Calculations on the (102) surface of AgBe2GaSe4 in I-42m with r2SCAN yield a surface energy σ of 0.36 J/m^2.
Calculations on the (101) surface of CuZn2GaS4 in I-42m with r²SCAN+rVV10 yield a surface energy σ of 0.80 J/m^2.
Calculations on a (100) slab of MgFeTi4O10 in Amm2 with r2SCAN yield a surface energy σ of 0.92 J/m^2.
With r2SCAN, we obtain for a (211) slab of L12 VPd3 a surface energy σ of 1.83 J/m^2.
Calculations on a (101) slab of marcasite LiO2 with r2SCAN yield a surface energy σ of 0.26 J/m^2.
Calculations on a (10-14) slab of alpha-NaFeO2-type SrHfN2 with r2SCAN yield a surface energy σ of 0.81 J/m^2.
With r2SCAN, we obtain for a (11-26) slab of MnFe8 in R-3 a surface energy σ of 2.41 J/m^2.
With r2SCAN, we obtain for the (331) surface of Cs2LiTbCl6 in Fm-3m a surface energy σ of 0.24 J/m^2.
Calculations on the (001) surface of ZnSnAsP in I212121 with r2SCAN (remark: may be polar) yield a surface energy σ of 0.96 J/m^2.
With r2SCAN, we obtain for a (201) slab of MoCr3 in Cmcm a surface energy σ of 2.93 J/m^2.
With r²SCAN+rVV10, we obtain for a (001) slab of SrAg2GeSe4 in I222 a surface energy σ of 0.48 J/m^2.
With r2SCAN, we obtain for the (114) surface of PrAsO4 in I41/a a surface energy σ of 1.10 J/m^2.